According to r2SCAN+rVV10, the reaction [C6H6N]* + MoO2Cl2 → Cl* + [C6H6N]MoO2Cl at a full inhibitor layer of aniline (bound by aniline → C6H6N* + ½ H2; 3.5 per nm²) on W(110), with half a layer of O in threefold hollows (2×1) (1.70 nm² cell) (remark: an unconfirmed saddle) has a d_TS(Mo–N), reacting atoms of 2.82 Å, a d_TS(Mo–Cl), reacting atoms of 2.69 Å, a d_TS(Cl–W), reacting atoms of 2.63 Å and a d_TS(N–W), reacting atoms of 2.96 Å.